Compound & Symmetry & System & Theory & Excess magnetic moment of the highest-moment element at the surface relative to the bulk [μB] \\
\hline
NiSr2O4 & I4/mmm & face: (0 0 1) & the study of a magnetic slab (r2SCAN) & -0.08 \\